First-principles data

compound; space group; theory; result
CsRbCdSnCl₆; R3; DD-r2SCANH; calculated electronic band gap 3.97 eV
Sc₂Ga₃AlN₆; Cmmm; DFT (PBEsol); "direction-averaged hole mass mh (harmonic mean) 0.371 m₀; G_Hill 145.3 GPa; Young's modulus (Voigt–Reuss–Hill average) 357.0 GPa; Hill-averaged Poisson ratio 0.229; longitudinal wave speed cL in a polycrystal 8.501 km s⁻¹"